[rev-vdW-DF2] CHCHCHC(CH)CHC adsorbed on Rh(111) precovered with 3.0 I per nm², 1.01 nm² cell: shortest C-Rh distance (adsorbate C, surface Rh) = 1.94 Å, longest C-C bond length in the adsorbate = 1.49 Å